Simulation summary

When a Ti atom (bonded to 4 N at 1.96 to 2.12 Å and 1 O at 2.09 Å; 3.2 Å from the defect's centre; in the electrode's outer plane) at Al on N's site (2.4 Å into the monoclinic HfO2(010) from the electrode's outer plane) in a stack of monoclinic HfO2(010) sandwiched between TiN(001) electrodes with an excess of 3.7 O atoms/nm² is calculated with LAK ΔSCF on r2SCAN geometries (remark: atoms' shifts narrowly missed their lab check; one small model of the interface; includes a wider rearrangement of the stack; atoms move off their sites), the Ti 2p3/2 CEBE (zero at EF, scale calibrated to one measured line) is 455.18 eV and the EB(Ti 2p) − mean EB(Ti 2p, defect-free electrode interior) is 0.34 eV.
When a surface Ti atom (bonded to 8 Si, and to S of the adsorbate; level with the adsorbate-free surface's top heavy atom) beside intact adsorbed thiophene on clean C54-TiSi2(001) slab (0.64 nm⁻² coverage) is calculated with RPBE ΔSCF on r2SCAN+rVV10 geometries (remark: its lab check passed, but had no case like this; the thin slab distorts; the surface is metastable, as it has a lower form; its calibration, in a metal, may not carry over), the titanium 2p3/2 electron binding energy below the Fermi level after calibration against a single experimental peak is 453.87 eV.
We ran r2SCAN ΔSCF on r2SCAN+rVV10 geometries on a surface Ti atom (bonded to 5 N and H, and to C of the adsorbate; 0.1 Å below the adsorbate-free surface's top heavy atom) beside intact adsorbed (benzene)(1,3-cyclohexadiene)ruthenium on bare TiN(100) (coverage 0.86 per nm²) (remark: its lab check passed, but had no case like this; partly dissociated, with a bond stretched by over 18%; its calibration, in a metal, may not carry over) and found that its titanium 2p3/2 electron binding energy below the Fermi level after calibration against a single experimental peak is 454.94 eV.
We ran PBEsol ΔSCF on r2SCAN+rVV10 geometries on a surface Ti atom (bonded to 5 O, and to N of the adsorbate; 1.5 Å below the adsorbate-free surface's top heavy atom) beside the adsorbed product of the step O-H* + O-Ti(NMe2)3* → (O)2Ti(NMe2)2* + HNMe2 (earlier: Ti(NMe2)4 binds at O-H and loses NMe2 as HNMe2) on TiO2(001) (anatase, hydroxylated, terminal OH at 4.7 nm⁻²) (0.78 nm⁻² coverage) (remark: its lab check passed, but had no case like this; the real surface's full reconstruction is left out; its calibration, in a metal, may not carry over; the product may have lower forms; less sure, as electrons probably drifted into a level that the hole pulls down; less sure for a transition metal in a compound) and found that its BE(Ti 2p3/2) relative to E_vac of the surface prior to adsorption (single-line experimental calibration) is 462.67 eV.
When a Ti atom (bonded to 3 N at 2.06 to 2.13 Å, 1 C at 2.08 Å and 2 O at 2.14 to 2.23 Å; bonded to the added C; in the electrode's outer plane that the polarization points towards) at C on O's site (1.4 Å outside the electrode's outer plane that the polarization points towards) in a stack of orthorhombic Hf0.5Zr0.5O2 capacitor with TiN(111) electrodes and an excess of 5.6 oxygen atoms per nm² is calculated with r2SCAN ΔSCF (remark: atoms' shifts narrowly missed their lab check; one small model of the interface; the oxide has a head-to-head domain wall), the Ti 2p3/2 CEBE (zero at EF, scale calibrated to one measured line) is 454.80 eV and the EB(Ti 2p) − mean EB(Ti 2p, defect-free electrode interior) is -0.36 eV.